Calculated properties

bilayer of PtSSe (Se-Pt-S from the bottom) on GaS with its upper layer shifted 1/6 of the cell's long diagonal from AbbA AcB stacking, stacking letters from the bottom up, uppercase anions and lowercase cations, common strained lattice, AbbA BaC at a shift of 1/3 by r²SCAN+rVV10 (remark: not checked against measurements) → total energy minus that of the AbbA BaC structure 41.80 meV per unit cell, interlayer separation measured between the facing planes of atoms 3.579 Å, ΔV (top vacuum − bottom vacuum) -793.7 mV